Simulation summary

RaCd2As2 (P-3m1, no. 164); r2SCAN meta-GGA; formation energy -0.74 eV/atom
FrRbK2OBr2 (I4mm, no. 107); DFT-LDA (remark: doubtful: it includes the strain energy of another functional's geometry); formation energy -1.68 eV/atom
SiP (R3m, no. 160); DFT-LDA; formation energy -0.14 eV/atom [observed: SiP (Cmc21): formation enthalpy -61.9 kJ/mol (298 K)]
Ga2Te5 (C2/m, no. 12); DFT-LDA; formation energy -0.20 eV/atom